Calculated properties

[r2SCAN meta-GGA] intermetallic Sr5Sn2Bi in I4/mcm, (001) facet: work function = 3.45 eV
[r2SCAN+rVV10] La4AuO4I3 in Amm2: net magnetic moment = 0.00 μB/atom